First-principles data

Task: estimate the GGA-PBEsol result for the (11-20) surface of TaNbN (space group P3m1) (6.2 Å film).
Answer: workfunction 3.68 eV

Task: estimate the r²SCAN result for the (100) Ru₂Cu₃Al₅ surface (space group C2/m, monoclinic) (12.1 Å film).
Answer: workfunction 4.56 eV